DFT results

ordered Ag$_{2}$SnSTe$_{0.5}$Se$_{1.5}$ (space group No. 1) was studied in HISS, where its volume per atom equals 27.5 A^3/atom.